DFT results

When cubic BaTiO3 [Pm-3m] is calculated with r2SCAN0, the magnetic moment per atom is 0.00 μ_B/atom. We ran r2SCAN+rVV10 on tetragonal Ca$_{2}$HgZnSe$_{4}$ [I$\bar{4}$2m, tetragonal] and found that its magnetic moment per atom is 0.00 μ_B/atom. When cubic ScAu$_{4}$In [F$\bar{4}$3m, cubic] is calculated with DFT-r2SCAN, the magnetic moment per atom is 0.00 μ_B/atom. When monoclinic Li$_{2}$MgHfS$_{4}$ [C2/m, monoclinic] is calculated with r2SCAN+rVV10, the magnetic moment per atom is 0.00 μ_B/atom. We ran r2SCAN+rVV10 on hexagonal cobalt(II) telluride [P6$_{3}$/mmc, hexagonal] and found that its magnetic moment per atom is 0.00 μ_B/atom. When tetragonal Nb$_{5}$Se$_{2}$ [I4/mmm, tetragonal] is calculated with vdW-DF3-opt2, the magnetic moment per atom is 0.00 μ_B/atom. When α-tin tungstate is calculated with DFT-r2SCAN, the magnetic moment per atom is 0.00 μ_B/atom. We ran r2SCANh on Ruddlesden-Popper barium orthostannate and found that its magnetic moment per atom is 0.00 μ_B/atom. We ran DFT-r2SCAN on cubic Co$_{21}$Sn$_{2}$B$_{6}$ [Fm$\bar{3}$m, cubic] and found that its magnetic moment per atom is 0.92 μ_B/atom. Experiment gives it a saturation moment per atom of 0.514 μB (tau (Cr23C6 type), per Co atom, extrapolated to 0 K and infinite field). We ran DFT-r2SCAN on hexagonal Y$_{2}$Tc$_{3}$Os [P6$_{3}$/mmc, hexagonal] and found that its magnetic moment per atom is 0.00 μ_B/atom. When BaCuBi [P63/mmc] is calculated with DFT-r2SCAN, the magnetic moment per atom is 0.00 μ_B/atom. We ran r2SCAN+rVV10 on monoclinic TaSe$_{4}$ [C2/c, monoclinic] and found that its magnetic moment per atom is 0.00 μ_B/atom. When orthorhombic TiAlGe [Cmcm, orthorhombic] is calculated with DFT-r2SCAN, the magnetic moment per atom is 0.00 μ_B/atom. When tetragonal Mn2Sb [P4/nmm] is calculated with DFT-r2SCAN (remark: the magnetic order is undecided), the magnetic moment per atom is 0.29 μ_B/atom. Measurements on it find a saturation moment per atom of 0.633 μB. We ran DFT-r2SCAN on orthorhombic Tb$_{2}$SnS$_{5}$ [Pbam, orthorhombic] (remark: 4f moments left out) and found that its magnetic moment per atom is 0.00 μ_B/atom. When zircon-type yttrium arsenate [I4$_{1}$/amd, tetragonal] is calculated with r2SCAN+rVV10, the magnetic moment per atom is 0.00 μ_B/atom.